Computed values

Compound & Case & Method & Mo 4d weight in the excess-electron MO of the rearranged anion [%] & Mo 5s weight in the excess-electron MO of the rearranged anion [%] & C 2p weight in the excess-electron MO of the rearranged anion [%] & RMS radius of the excess-electron orbital in the rearranged anion [Å] \\
\hline
gaseous MoEtCl & name: chloro(ethyl)molybdenum & ωB97M-V//ωB97X-D3(BJ) & 47 & 42 & 7 & 1.8 \\